Relaxed structures from a DFT study of Co(tmeda)Cl2 adsorbed on Co/Si-terminated CoSi(100) precovered with 10.2 H per nm²

They can include metastable forms and reference structures, such as a clean host or a free molecule. Learned potentials proposed many of the starting structures, and made any amorphous part.

A slab (C6Cl2Co65H32N2Si64, net moment 2.2 μB), relaxed in rev-vdW-DF2 with the first 64 atoms held:
171
Lattice="12.4992 0 0 0 12.4992 0 0 0 27.5" pbc="T T F"
Co 0 2.219 6
Co 6.25 2.219 6
Co 3.125 5.344 6
Co 9.374 5.344 6
Co 0 8.469 6
Co 6.25 8.469 6
Co 3.125 11.594 6
Co 9.374 11.594 6
Si 0.983 0 6.055
Si 7.232 0 6.055
Si 4.107 3.125 6.055
Si 10.357 3.125 6.055
Si 0.983 6.25 6.055
Si 7.232 6.25 6.055
Si 4.107 9.374 6.055
Si 10.357 9.374 6.055
Si 4.687 0.58 6.874
Si 10.937 0.58 6.874
Co 2.468 1.562 6.929
Co 8.718 1.562 6.929
Si 1.562 3.704 6.874
Si 7.812 3.704 6.874
Co 5.593 4.687 6.929
Co 11.842 4.687 6.929
Si 4.687 6.829 6.874
Si 10.937 6.829 6.874
Co 2.468 7.812 6.929
Co 8.718 7.812 6.929
Si 1.562 9.954 6.874
Si 7.812 9.954 6.874
Co 5.593 10.937 6.929
Co 11.842 10.937 6.929
Co 4.687 2.468 8.21
Co 10.937 2.468 8.21
Co 1.562 5.593 8.21
Co 7.812 5.593 8.21
Co 4.687 8.718 8.21
Co 10.937 8.718 8.21
Co 1.562 11.842 8.21
Co 7.812 11.842 8.21
Si 0.58 1.562 8.264
Si 6.829 1.562 8.264
Si 3.704 4.687 8.264
Si 9.954 4.687 8.264
Si 0.58 7.812 8.264
Si 6.829 7.812 8.264
Si 3.704 10.937 8.264
Si 9.954 10.937 8.264
Co 5.344 0 9.138
Co 11.594 0 9.138
Si 3.125 0.983 9.084
Si 9.374 0.983 9.084
Co 2.219 3.125 9.138
Co 8.469 3.125 9.138
Si 0 4.107 9.084
Si 6.25 4.107 9.084
Co 5.344 6.25 9.138
Co 11.594 6.25 9.138
Si 3.125 7.232 9.084
Si 9.374 7.232 9.084
Co 2.219 9.374 9.138
Co 8.469 9.374 9.138
Si 0 10.357 9.084
Si 6.25 10.357 9.084
Co 0.009 2.218 10.412
Co 6.237 2.211 10.427
Co 3.121 5.332 10.424
Co 9.392 5.339 10.411
Co 0.01 8.463 10.428
Co 6.265 8.47 10.434
Co 3.124 11.595 10.422
Co 9.373 11.584 10.443
Si 4.104 3.125 10.49
Si 10.36 3.129 10.464
Si 7.244 6.25 10.471
Si 0.985 6.254 10.489
Si 4.122 9.387 10.491
Si 10.362 9.382 10.49
Si 0.98 12.493 10.479
Si 7.23 12.494 10.496
Si 10.93 0.549 11.299
Si 4.682 0.582 11.293
Si 1.563 3.696 11.287
Si 7.817 3.691 11.265
Si 4.702 6.833 11.281
Si 10.958 6.807 11.284
Co 2.502 7.79 11.333
Co 8.749 7.793 11.337
Si 1.568 9.935 11.312
Si 7.827 9.928 11.319
Co 2.463 1.567 11.364
Co 8.698 1.563 11.353
Co 5.593 4.691 11.355
Co 11.849 4.687 11.358
Co 5.615 10.94 11.39
Co 11.842 10.932 11.364
Co 4.675 2.49 12.646
Co 10.951 2.457 12.552
Co 1.564 5.577 12.635
Co 7.861 5.56 12.576
Co 10.952 8.672 12.601
Co 1.549 11.831 12.606
Si 0.557 1.509 12.728
Si 3.679 4.718 12.74
Co 4.783 8.707 12.657
Si 3.666 10.908 12.734
Co 7.869 11.821 12.666
Si 6.793 1.549 12.794
Si 9.956 4.62 12.791
Si 6.877 7.694 12.772
Si 0.583 7.847 12.777
Si 10.01 10.849 12.866
Si 3.124 0.823 13.485
Si 9.422 0.933 13.461
Co 8.439 3.063 13.516
Si 0.039 3.929 13.462
Si 6.336 4.024 13.463
Co 5.338 6.151 13.519
Si 9.46 7.099 13.466
Si 3.219 7.154 13.467
Co 2.241 9.243 13.455
Co 8.426 9.222 13.54
Si 0.039 10.274 13.543
Co 5.281 12.478 13.513
Co 11.552 12.46 13.544
Co 2.213 3.05 13.575
Co 11.614 6.133 13.581
Si 6.317 10.325 13.555
H 3.861 3.15 13.94
H 0.733 6.272 13.936
H 5.131 9.217 14.126
H 8.198 12.298 14.126
H 2.32 1.846 14.648
H 11.733 4.933 14.645
H 5.564 5.055 14.647
H 5.412 0.843 14.718
H 8.664 1.987 14.651
H 8.824 8.139 14.675
H 7.537 9.693 14.724
H 5.541 11.37 14.67
H 8.538 3.857 14.765
H 5.444 6.886 14.807
H 1.986 3.787 14.851
H 11.363 6.815 14.876
Co 0.489 11.313 15.571
Cl 11.671 0.695 15.653
Cl 2.253 9.657 15.662
H 10.098 9.898 15.866
H 11.91 8.345 16.178
H 3.435 0.419 16.664
H 10.09 11.466 16.719
C 10.356 10.406 16.805
H 1.509 1.771 17.094
N 11.808 10.266 17.055
H 3.469 11.201 17.125
C 12.093 8.816 17.153
H 0.638 8.638 17.423
C 3.1 12.189 17.415
N 1.625 12.196 17.477
H 9.779 9.943 17.628
C 1.225 1.059 17.88
H 11.429 8.356 17.909
H 0.143 1.132 18.027
H 1.718 10.278 18.315
C 12.156 10.94 18.334
H 11.596 11.885 18.37
H 3.53 12.472 18.397
C 1.149 11.207 18.469
H 1.734 1.337 18.824
H 11.811 10.322 19.187
H 1.366 11.558 19.5

A slab (C6Cl2Co65H32N2Si64, net moment 2.1 μB), relaxed in rev-vdW-DF2 with the first 64 atoms held:
171
Lattice="12.4992 0 0 0 12.4992 0 0 0 27.5" pbc="T T F"
Co 0 2.219 6
Co 6.25 2.219 6
Co 3.125 5.344 6
Co 9.374 5.344 6
Co 0 8.469 6
Co 6.25 8.469 6
Co 3.125 11.594 6
Co 9.374 11.594 6
Si 0.983 0 6.055
Si 7.232 0 6.055
Si 4.107 3.125 6.055
Si 10.357 3.125 6.055
Si 0.983 6.25 6.055
Si 7.232 6.25 6.055
Si 4.107 9.374 6.055
Si 10.357 9.374 6.055
Si 4.687 0.58 6.874
Si 10.937 0.58 6.874
Co 2.468 1.562 6.929
Co 8.718 1.562 6.929
Si 1.562 3.704 6.874
Si 7.812 3.704 6.874
Co 5.593 4.687 6.929
Co 11.842 4.687 6.929
Si 4.687 6.829 6.874
Si 10.937 6.829 6.874
Co 2.468 7.812 6.929
Co 8.718 7.812 6.929
Si 1.562 9.954 6.874
Si 7.812 9.954 6.874
Co 5.593 10.937 6.929
Co 11.842 10.937 6.929
Co 4.687 2.468 8.21
Co 10.937 2.468 8.21
Co 1.562 5.593 8.21
Co 7.812 5.593 8.21
Co 4.687 8.718 8.21
Co 10.937 8.718 8.21
Co 1.562 11.842 8.21
Co 7.812 11.842 8.21
Si 0.58 1.562 8.264
Si 6.829 1.562 8.264
Si 3.704 4.687 8.264
Si 9.954 4.687 8.264
Si 0.58 7.812 8.264
Si 6.829 7.812 8.264
Si 3.704 10.937 8.264
Si 9.954 10.937 8.264
Co 5.344 0 9.138
Co 11.594 0 9.138
Si 3.125 0.983 9.084
Si 9.374 0.983 9.084
Co 2.219 3.125 9.138
Co 8.469 3.125 9.138
Si 0 4.107 9.084
Si 6.25 4.107 9.084
Co 5.344 6.25 9.138
Co 11.594 6.25 9.138
Si 3.125 7.232 9.084
Si 9.374 7.232 9.084
Co 2.219 9.374 9.138
Co 8.469 9.374 9.138
Si 0 10.357 9.084
Si 6.25 10.357 9.084
Co 0 2.213 10.423
Co 6.243 2.208 10.429
Co 3.124 5.33 10.425
Co 9.387 5.341 10.41
Co 0.008 8.467 10.43
Co 6.26 8.461 10.433
Co 3.126 11.596 10.421
Co 9.39 11.591 10.427
Si 4.108 3.12 10.495
Si 10.36 3.123 10.47
Si 0.987 6.256 10.487
Si 7.24 6.25 10.473
Si 4.116 9.378 10.49
Si 10.363 9.39 10.492
Si 0.979 12.492 10.486
Si 7.234 12.491 10.479
Si 4.687 0.58 11.293
Si 10.933 0.565 11.306
Si 1.568 3.697 11.282
Si 7.816 3.683 11.27
Si 4.703 6.83 11.285
Si 10.961 6.828 11.277
Co 2.499 7.791 11.333
Co 8.746 7.797 11.34
Si 1.563 9.94 11.315
Si 7.822 9.921 11.3
Co 2.472 1.567 11.371
Co 8.704 1.569 11.35
Co 5.598 4.681 11.36
Co 11.849 4.688 11.36
Co 5.591 10.937 11.373
Co 11.83 10.945 11.38
Co 10.935 2.479 12.61
Co 1.57 5.582 12.63
Co 7.855 5.554 12.58
Co 10.943 8.69 12.611
Co 1.554 11.833 12.617
Co 7.834 11.801 12.576
Si 0.56 1.516 12.727
Co 4.704 2.474 12.659
Si 3.684 4.715 12.742
Si 9.945 4.7 12.707
Co 4.779 8.704 12.664
Si 3.67 10.907 12.742
Si 6.822 1.502 12.804
Si 6.874 7.698 12.78
Si 0.576 7.856 12.779
Si 9.968 10.872 12.883
Si 9.382 0.833 13.431
Si 3.138 0.817 13.492
Si 0.067 3.947 13.464
Si 6.35 4.011 13.466
Co 5.345 6.145 13.519
Si 9.449 7.123 13.476
Si 3.218 7.152 13.466
Co 2.237 9.247 13.455
Co 8.412 9.238 13.548
Si 0.03 10.288 13.546
Si 6.317 10.32 13.533
Co 5.309 12.456 13.525
Co 2.221 3.048 13.573
Co 8.485 3.032 13.571
Co 11.601 6.145 13.573
Co 11.543 12.49 13.562
H 3.869 3.147 13.936
H 10.138 3.12 13.92
H 0.731 6.269 13.921
H 5.131 9.22 14.131
H 2.328 1.848 14.647
H 8.586 1.859 14.644
H 11.741 4.911 14.63
H 5.568 5.032 14.643
H 5.475 0.795 14.741
H 8.792 8.158 14.684
H 7.603 9.777 14.741
H 5.52 11.364 14.672
H 5.468 6.886 14.802
H 8.26 3.732 14.865
H 1.99 3.775 14.854
H 11.38 6.839 14.869
Cl 11.79 0.769 15.638
Co 0.529 11.333 15.553
Cl 2.252 9.635 15.666
H 10.091 10.014 15.871
H 11.853 8.412 16.179
H 3.536 0.364 16.661
H 10.142 11.594 16.701
C 10.372 10.527 16.801
N 11.82 10.34 17.047
H 1.651 1.777 17.086
H 3.514 11.147 17.126
C 12.057 8.882 17.151
H 0.598 8.671 17.415
C 3.176 12.147 17.413
N 1.702 12.2 17.471
H 9.784 10.097 17.634
C 1.343 1.075 17.871
H 11.383 8.448 17.913
H 0.263 1.181 18.014
H 1.73 10.28 18.308
C 12.191 11.008 18.323
H 11.663 11.972 18.353
H 3.612 12.418 18.395
C 1.192 11.227 18.46
H 1.857 1.338 18.816
H 11.824 10.406 19.178
H 1.417 11.57 19.491

A slab (C6Cl2Co65H32N2Si64, net moment 2.2 μB), relaxed in rev-vdW-DF2 with the first 64 atoms held:
171
Lattice="12.4992 0 0 0 12.4992 0 0 0 27.5" pbc="T T F"
Co 0 2.219 6
Co 6.25 2.219 6
Co 3.125 5.344 6
Co 9.374 5.344 6
Co 0 8.469 6
Co 6.25 8.469 6
Co 3.125 11.594 6
Co 9.374 11.594 6
Si 0.983 0 6.055
Si 7.232 0 6.055
Si 4.107 3.125 6.055
Si 10.357 3.125 6.055
Si 0.983 6.25 6.055
Si 7.232 6.25 6.055
Si 4.107 9.374 6.055
Si 10.357 9.374 6.055
Si 4.687 0.58 6.874
Si 10.937 0.58 6.874
Co 2.468 1.562 6.929
Co 8.718 1.562 6.929
Si 1.562 3.704 6.874
Si 7.812 3.704 6.874
Co 5.593 4.687 6.929
Co 11.842 4.687 6.929
Si 4.687 6.829 6.874
Si 10.937 6.829 6.874
Co 2.468 7.812 6.929
Co 8.718 7.812 6.929
Si 1.562 9.954 6.874
Si 7.812 9.954 6.874
Co 5.593 10.937 6.929
Co 11.842 10.937 6.929
Co 4.687 2.468 8.21
Co 10.937 2.468 8.21
Co 1.562 5.593 8.21
Co 7.812 5.593 8.21
Co 4.687 8.718 8.21
Co 10.937 8.718 8.21
Co 1.562 11.842 8.21
Co 7.812 11.842 8.21
Si 0.58 1.562 8.264
Si 6.829 1.562 8.264
Si 3.704 4.687 8.264
Si 9.954 4.687 8.264
Si 0.58 7.812 8.264
Si 6.829 7.812 8.264
Si 3.704 10.937 8.264
Si 9.954 10.937 8.264
Co 5.344 0 9.138
Co 11.594 0 9.138
Si 3.125 0.983 9.084
Si 9.374 0.983 9.084
Co 2.219 3.125 9.138
Co 8.469 3.125 9.138
Si 0 4.107 9.084
Si 6.25 4.107 9.084
Co 5.344 6.25 9.138
Co 11.594 6.25 9.138
Si 3.125 7.232 9.084
Si 9.374 7.232 9.084
Co 2.219 9.374 9.138
Co 8.469 9.374 9.138
Si 0 10.357 9.084
Si 6.25 10.357 9.084
Co 0.009 2.218 10.41
Co 6.244 2.212 10.424
Co 3.13 5.325 10.422
Co 9.372 5.346 10.43
Co 0.018 8.473 10.422
Co 6.263 8.467 10.416
Co 3.128 11.589 10.427
Co 9.393 11.588 10.436
Si 4.105 3.121 10.499
Si 10.363 3.14 10.467
Si 7.236 6.249 10.481
Si 0.979 6.259 10.484
Si 4.108 9.375 10.468
Si 10.371 9.388 10.499
Si 0.988 12.494 10.498
Si 7.244 12.486 10.478
Si 4.686 0.551 11.292
Si 10.958 0.566 11.293
Co 8.718 1.583 11.337
Si 1.56 3.694 11.284
Si 7.813 3.712 11.282
Si 4.689 6.799 11.275
Si 10.957 6.832 11.283
Co 2.477 7.801 11.319
Si 1.558 9.933 11.333
Si 7.842 9.955 11.281
Co 2.488 1.558 11.371
Co 5.596 4.673 11.387
Co 11.818 4.694 11.365
Co 8.725 7.816 11.36
Co 5.602 10.932 11.359
Co 11.849 10.94 11.387
Co 10.943 2.471 12.56
Co 1.571 5.591 12.587
Co 7.809 5.582 12.63
Co 4.714 8.672 12.561
Co 10.973 8.691 12.606
Co 1.592 11.844 12.638
Co 7.835 11.818 12.634
Si 0.565 1.545 12.745
Si 6.85 1.509 12.668
Co 4.749 2.4 12.665
Si 6.814 7.807 12.713
Si 3.664 4.669 12.767
Si 9.931 4.655 12.85
Si 3.697 10.872 12.756
Si 0.598 7.773 12.891
Si 9.991 10.867 12.908
Si 9.448 0.866 13.411
Si 3.188 7.137 13.437
Si 3.168 0.864 13.509
Co 2.187 3.083 13.522
Si 0.063 4.015 13.471
Si 6.25 3.992 13.532
Co 11.57 6.172 13.545
Si 9.457 7.145 13.472
Co 2.264 9.234 13.476
Co 8.41 9.291 13.533
Si 6.28 10.189 13.461
Si 0.063 10.263 13.543
Co 8.443 3.038 13.6
Co 5.356 6.161 13.562
Co 5.375 12.373 13.58
Co 11.574 12.474 13.55
H 7.008 6.261 13.928
H 7.028 12.477 13.932
H 5.07 2.899 14.146
H 9.385 3.88 14.47
H 8.743 1.845 14.638
H 8.677 8.151 14.643
H 2.47 1.936 14.65
H 7.438 3.43 14.717
H 5.447 5.028 14.681
H 11.827 5.082 14.667
H 5.465 11.186 14.653
H 2.273 3.888 14.77
H 5.145 6.914 14.829
H 11.652 6.937 14.812
H 8.306 10.084 14.786
H 5.175 0.535 14.896
Co 0.595 11.338 15.536
Cl 11.788 0.734 15.637
Cl 2.364 9.675 15.667
H 10.236 9.869 15.917
H 12.059 8.364 16.258
H 3.581 0.48 16.647
H 10.217 11.479 16.685
C 10.494 10.428 16.825
H 1.652 1.835 17.027
N 11.949 10.313 17.069
H 3.599 11.257 17.091
C 12.246 8.87 17.214
C 3.239 12.246 17.39
H 0.794 8.707 17.483
N 1.766 12.267 17.45
H 9.927 10.004 17.676
C 1.375 1.139 17.829
H 0.294 1.218 17.985
H 11.589 8.432 17.99
H 1.854 10.367 18.325
C 12.294 11.029 18.326
H 11.734 11.975 18.329
H 3.672 0.017 18.375
C 1.286 11.299 18.458
H 1.893 1.435 18.762
H 11.944 10.438 19.196
H 1.501 11.669 19.482

A slab (C6Cl2Co65H32N2Si64, net moment 2.1 μB), relaxed in rev-vdW-DF2 with the first 64 atoms held:
171
Lattice="12.4992 0 0 0 12.4992 0 0 0 27.5" pbc="T T F"
Co 0 2.219 6
Co 6.25 2.219 6
Co 3.125 5.344 6
Co 9.374 5.344 6
Co 0 8.469 6
Co 6.25 8.469 6
Co 3.125 11.594 6
Co 9.374 11.594 6
Si 0.983 0 6.055
Si 7.232 0 6.055
Si 4.107 3.125 6.055
Si 10.357 3.125 6.055
Si 0.983 6.25 6.055
Si 7.232 6.25 6.055
Si 4.107 9.374 6.055
Si 10.357 9.374 6.055
Si 4.687 0.58 6.874
Si 10.937 0.58 6.874
Co 2.468 1.562 6.929
Co 8.718 1.562 6.929
Si 1.562 3.704 6.874
Si 7.812 3.704 6.874
Co 5.593 4.687 6.929
Co 11.842 4.687 6.929
Si 4.687 6.829 6.874
Si 10.937 6.829 6.874
Co 2.468 7.812 6.929
Co 8.718 7.812 6.929
Si 1.562 9.954 6.874
Si 7.812 9.954 6.874
Co 5.593 10.937 6.929
Co 11.842 10.937 6.929
Co 4.687 2.468 8.21
Co 10.937 2.468 8.21
Co 1.562 5.593 8.21
Co 7.812 5.593 8.21
Co 4.687 8.718 8.21
Co 10.937 8.718 8.21
Co 1.562 11.842 8.21
Co 7.812 11.842 8.21
Si 0.58 1.562 8.264
Si 6.829 1.562 8.264
Si 3.704 4.687 8.264
Si 9.954 4.687 8.264
Si 0.58 7.812 8.264
Si 6.829 7.812 8.264
Si 3.704 10.937 8.264
Si 9.954 10.937 8.264
Co 5.344 0 9.138
Co 11.594 0 9.138
Si 3.125 0.983 9.084
Si 9.374 0.983 9.084
Co 2.219 3.125 9.138
Co 8.469 3.125 9.138
Si 0 4.107 9.084
Si 6.25 4.107 9.084
Co 5.344 6.25 9.138
Co 11.594 6.25 9.138
Si 3.125 7.232 9.084
Si 9.374 7.232 9.084
Co 2.219 9.374 9.138
Co 8.469 9.374 9.138
Si 0 10.357 9.084
Si 6.25 10.357 9.084
Co 0 2.213 10.423
Co 6.243 2.208 10.429
Co 3.124 5.33 10.425
Co 9.387 5.341 10.41
Co 0.008 8.467 10.43
Co 6.259 8.461 10.433
Co 3.126 11.596 10.421
Co 9.389 11.591 10.427
Si 4.108 3.119 10.495
Si 10.36 3.123 10.47
Si 0.987 6.256 10.486
Si 7.24 6.25 10.473
Si 4.116 9.378 10.491
Si 10.363 9.39 10.492
Si 0.979 12.492 10.486
Si 7.233 12.491 10.479
Si 4.687 0.58 11.293
Si 10.933 0.566 11.306
Si 1.568 3.697 11.282
Si 7.816 3.683 11.27
Si 4.703 6.83 11.285
Si 10.961 6.828 11.277
Co 2.499 7.79 11.332
Co 8.745 7.797 11.34
Si 1.563 9.94 11.315
Si 7.822 9.921 11.3
Co 2.472 1.567 11.371
Co 8.704 1.569 11.35
Co 5.598 4.681 11.359
Co 11.849 4.689 11.36
Co 5.59 10.937 11.374
Co 11.829 10.945 11.379
Co 10.934 2.479 12.61
Co 1.57 5.582 12.63
Co 7.855 5.554 12.58
Co 10.943 8.691 12.61
Co 1.553 11.833 12.617
Co 7.834 11.802 12.576
Si 0.559 1.515 12.727
Co 4.704 2.474 12.658
Si 3.684 4.715 12.742
Si 9.945 4.7 12.707
Co 4.778 8.704 12.666
Si 3.669 10.906 12.745
Si 6.822 1.502 12.804
Si 6.873 7.698 12.78
Si 0.575 7.856 12.777
Si 9.967 10.872 12.883
Si 9.381 0.833 13.431
Si 3.138 0.817 13.492
Si 0.067 3.947 13.463
Si 6.35 4.011 13.466
Co 5.344 6.144 13.519
Si 9.449 7.123 13.476
Si 3.218 7.151 13.466
Co 2.235 9.245 13.456
Co 8.412 9.238 13.547
Si 0.027 10.29 13.546
Si 6.317 10.32 13.534
Co 5.309 12.456 13.525
Co 2.221 3.048 13.573
Co 8.485 3.033 13.571
Co 11.601 6.145 13.573
Co 11.542 12.491 13.562
H 3.869 3.147 13.936
H 10.138 3.121 13.92
H 0.732 6.268 13.921
H 5.13 9.22 14.132
H 2.329 1.848 14.648
H 8.585 1.86 14.644
H 11.741 4.911 14.63
H 5.568 5.032 14.643
H 5.471 0.795 14.743
H 8.793 8.158 14.684
H 7.601 9.776 14.74
H 5.522 11.364 14.673
H 5.468 6.886 14.802
H 8.26 3.732 14.865
H 1.989 3.775 14.854
H 11.384 6.839 14.87
Cl 11.788 0.773 15.637
Co 0.509 11.326 15.563
Cl 2.212 9.613 15.67
H 10.053 10.047 15.87
H 11.794 8.42 16.176
H 3.519 0.328 16.663
H 10.122 11.621 16.71
C 10.338 10.551 16.804
H 1.649 1.757 17.096
C 12.002 8.883 17.149
N 11.784 10.344 17.051
H 3.486 11.112 17.131
H 0.54 8.658 17.415
C 3.155 12.115 17.417
N 1.682 12.178 17.476
H 9.744 10.122 17.633
C 1.333 1.055 17.879
H 11.321 8.454 17.909
H 0.254 1.17 18.02
H 1.694 10.257 18.309
C 12.162 11.003 18.33
H 11.642 11.971 18.366
H 3.594 12.383 18.398
C 1.165 11.208 18.465
H 1.848 1.312 18.825
H 11.79 10.4 19.182
H 1.395 11.547 19.497

A slab (C6Cl2Co65H32N2Si64, net moment 0.5 μB), relaxed in rev-vdW-DF2 with the first 64 atoms held:
171
Lattice="12.4992 0 0 0 12.4992 0 0 0 27.5" pbc="T T F"
Co 0 2.219 6
Co 6.25 2.219 6
Co 3.125 5.344 6
Co 9.374 5.344 6
Co 0 8.469 6
Co 6.25 8.469 6
Co 3.125 11.594 6
Co 9.374 11.594 6
Si 0.983 0 6.055
Si 7.232 0 6.055
Si 4.107 3.125 6.055
Si 10.357 3.125 6.055
Si 0.983 6.25 6.055
Si 7.232 6.25 6.055
Si 4.107 9.374 6.055
Si 10.357 9.374 6.055
Si 4.687 0.58 6.874
Si 10.937 0.58 6.874
Co 2.468 1.562 6.929
Co 8.718 1.562 6.929
Si 1.562 3.704 6.874
Si 7.812 3.704 6.874
Co 5.593 4.687 6.929
Co 11.842 4.687 6.929
Si 4.687 6.829 6.874
Si 10.937 6.829 6.874
Co 2.468 7.812 6.929
Co 8.718 7.812 6.929
Si 1.562 9.954 6.874
Si 7.812 9.954 6.874
Co 5.593 10.937 6.929
Co 11.842 10.937 6.929
Co 4.687 2.468 8.21
Co 10.937 2.468 8.21
Co 1.562 5.593 8.21
Co 7.812 5.593 8.21
Co 4.687 8.718 8.21
Co 10.937 8.718 8.21
Co 1.562 11.842 8.21
Co 7.812 11.842 8.21
Si 0.58 1.562 8.264
Si 6.829 1.562 8.264
Si 3.704 4.687 8.264
Si 9.954 4.687 8.264
Si 0.58 7.812 8.264
Si 6.829 7.812 8.264
Si 3.704 10.937 8.264
Si 9.954 10.937 8.264
Co 5.344 0 9.138
Co 11.594 0 9.138
Si 3.125 0.983 9.084
Si 9.374 0.983 9.084
Co 2.219 3.125 9.138
Co 8.469 3.125 9.138
Si 0 4.107 9.084
Si 6.25 4.107 9.084
Co 5.344 6.25 9.138
Co 11.594 6.25 9.138
Si 3.125 7.232 9.084
Si 9.374 7.232 9.084
Co 2.219 9.374 9.138
Co 8.469 9.374 9.138
Si 0 10.357 9.084
Si 6.25 10.357 9.084
Co 0.021 2.225 10.424
Co 6.252 2.22 10.426
Co 3.132 5.339 10.423
Co 9.379 5.344 10.419
Co 0.011 8.473 10.416
Co 6.26 8.464 10.416
Co 3.137 11.597 10.421
Co 9.391 11.597 10.417
Si 0.991 0.009 10.492
Si 7.236 0.009 10.487
Si 4.1 3.115 10.511
Si 10.364 3.13 10.488
Si 7.232 6.249 10.492
Si 0.986 6.255 10.486
Si 4.112 9.378 10.482
Si 10.363 9.383 10.481
Si 4.692 0.56 11.299
Si 10.951 0.566 11.289
Si 1.573 3.688 11.313
Si 7.812 3.694 11.292
Co 11.827 4.709 11.348
Si 4.696 6.812 11.283
Si 10.937 6.829 11.281
Si 1.576 9.95 11.286
Si 7.824 9.94 11.283
Co 5.605 10.919 11.342
Co 2.462 1.551 11.391
Co 8.724 1.572 11.358
Co 5.583 4.674 11.373
Co 2.463 7.817 11.353
Co 8.714 7.812 11.36
Co 11.852 10.933 11.353
Co 4.687 2.424 12.631
Co 10.986 2.451 12.6
Co 1.585 5.59 12.595
Co 7.831 5.568 12.597
Co 4.723 8.702 12.579
Co 10.963 8.703 12.584
Co 1.596 11.826 12.601
Co 7.864 11.825 12.581
Si 6.828 1.52 12.828
Si 3.692 4.619 12.845
Si 9.947 4.637 12.834
Si 0.578 7.768 12.83
Si 6.826 7.753 12.823
Si 3.715 10.903 12.84
Si 9.954 10.86 12.814
Si 0.595 1.48 12.873
Si 0.035 4.077 13.443
Si 3.202 7.153 13.446
Si 9.438 0.897 13.461
Co 8.459 3.047 13.543
Si 6.301 4 13.505
Co 5.33 6.175 13.527
Co 11.56 6.209 13.544
Si 9.436 7.146 13.473
Co 2.215 9.308 13.534
Co 8.454 9.292 13.54
Si 0.08 10.255 13.469
Si 6.34 10.255 13.466
Co 5.413 12.386 13.48
Co 11.533 12.385 13.541
Si 3.262 0.845 13.62
Co 2.155 3.039 13.593
H 1.348 2.048 14.403
H 5.544 0.683 14.718
H 8.679 1.928 14.659
H 5.585 5.119 14.664
H 11.729 5.124 14.667
H 2.459 8.21 14.653
H 8.704 8.203 14.67
H 5.588 11.346 14.656
H 11.939 11.33 14.675
H 10.87 0.492 14.756
H 8.577 3.841 14.794
H 5.437 6.95 14.787
H 11.707 7.015 14.784
H 2.335 10.095 14.787
H 8.546 10.085 14.792
H 2.32 3.436 15.129
H 2.527 5.642 15.627
Cl 2.899 0.584 15.924
H 12.139 2.813 15.928
H 0.17 1.11 15.979
Cl 4.937 2.97 16.41
H 4.14 5.51 16.385
C 12.357 1.965 16.59
Co 2.749 2.736 16.618
H 0.664 4.88 16.614
C 3.074 5.656 16.579
H 11.438 1.697 17.145
H 2.906 6.623 17.089
N 2.57 4.549 17.424
N 0.94 2.32 17.536
C 1.108 4.749 17.614
H 1.289 0.266 17.923
H 0.919 5.672 18.192
C 0.539 3.538 18.304
H 11.94 3.597 18.383
C 1.11 1.189 18.484
H 4.37 4.521 18.507
C 3.298 4.591 18.719
H 0.198 1.071 19.097
H 1.969 1.381 19.141
H 3.072 5.535 19.246
H 0.935 3.452 19.325
H 3.017 3.742 19.354
